Computed values

crednerite CuMnO2 was studied in r2SCAN+U, where its electron effective mass at 2° from the c axis equals 0.97 m_0, its electron effective mass along b equals 0.99 m_0 and its me* (2° from a*) equals 2.3 m_0.